Computed values

## amorphous Ga2O3, Ga atom (bonded to 5 O; 3.60 Å from the defect) at an O vacancy (charge 0; the missing O was bonded to 3 Ga; nearest metals Ga at 1.6 Å, Ga at 1.7 Å, Ga at 1.8 Å, Ga at 3.2 Å and Ga at 3.4 Å)
r2SCAN results
remark: such values missed their lab check; a learned potential made the glass
quadrupole coupling C_Q of ⁷¹Ga: -13.3 MHz
field-gradient asymmetry η: 0.52